compound	symmetry	system	functional	result
In4Al3Sb4As3	Imm2	-	r2SCAN	effective mass of electrons 0.05 mₑ
intermetallic V$_{3}$Pd$_{7}$	C2/m, #12	moments aligned ferromagnetically	PBEsol	net magnetic moment μ 0.32 μB per atom